4H-carborundum, titanium at an interstitial site, 4H polytype, charge +3, spin 1/2, about Cs symmetry, nucleus: C with 4 Si at 1.84 to 1.89 Å, 3.92 Å from the atom with the most spin by PBEsol on HSE06 geometries (remark: a mean over unlike nuclei or directions) -> isotropic ¹³C hyperfine coupling a 12.2 MHz, axial ¹³C hyperfine coupling b (A∥ = a + 2b) 1.32 MHz, net spin on the atom (in its Voronoi cell) 0.011 electrons